With DFT-PBEsol, we obtain for Cu2In (space group P6_3/mmc) (using the Ag2In cell parameters) a calculated band-gap energy of 0.00 eV.